1. beta-SiC, P substituting for Si next to B substituting for C, 3C polytype, charge +1, spin 1/2, about Cs symmetry, nucleus: B with 1 P at 1.86 Å and 3 Si at 1.95 to 2.02 Å, part of the defect and with the most spin: DD-PBE0 on HSE06 geometries (remark: probably depends on the cell's size) ¹¹B isotropic HFCC 9.69 MHz, b(¹¹B) (A∥ = a + 2b) 20.4 MHz, CQ(¹¹B) 1.47 MHz, local spin population from Voronoi analysis 0.287 electrons
2. h-BN in P63/mmc, Be on B's site next to C on N's site, at the measured lattice, charge +1, spin 1/2, about Cs symmetry, nucleus: B with 2 N at 1.43 to 1.44 Å and 1 C at 1.53 Å, 2.94 Å from the atom with the most spin, mean of 2 alike: DD-PBE0 on HSE06 geometries ¹¹B isotropic HFCC 10.2 MHz, b(¹¹B) (A∥ = a + 2b) -1.48 MHz, CQ(¹¹B) 4.03 MHz, local spin population from Voronoi analysis -0.001 electrons